Computed values

With PBEsol, we obtain for La3In4Ge2 (space group C2/m) (-1.5% biaxial strain in the (001) plane) a calculated VBM–CBM gap of 0.0 eV.
With r2SCAN, we obtain for Pd4Au5 (space group #139) a calculated VBM–CBM gap of 0.0 eV.
With r2SCAN, we obtain for Cr2TiW2N5 (space group P3m1) (+2% biaxial strain in the (0001) plane) a calculated VBM–CBM gap of 0.0 eV.
With HSE06, we obtain for Ge2SnS2Te (space group P-3m1) a calculated VBM–CBM gap of 0.2 eV.
With r²SCAN-L, we obtain for Pd4Cu3Ge (space group #139) (under biaxial strain of +2.4% in the (001) plane, other dimensions fixed) a calculated VBM–CBM gap of 0.0 eV.
Calculations on Cu3As2O8 (space group #2) (uniaxial strain ε = -1.5% along [100]) with PBEsol (remark: not the ground state) yield a calculated VBM–CBM gap of 0.0 eV.
With B1WC, we obtain for Na2AgAsS4 (space group #82) a calculated VBM–CBM gap of 2.4 eV.
With HSE12, we obtain for Pb2HgZn2Te5 (space group R3m) a calculated VBM–CBM gap of 0.9 eV.